Computed values

At the rev-vdW-DF2 level, AlH(N(CH3)3)/Pt(111) (remark: a pose with a barely broken bond is lower; some starts fell apart, so it may be short-lived) shows a minimum adsorbate–surface Al–Pt distance of 2.46 Å, an Al–N bond length in the adsorbate of 2.07 Å, a largest C-N bond length inside the adsorbate of 1.49 Å and an Al–H bond length in the adsorbate of 1.61 Å.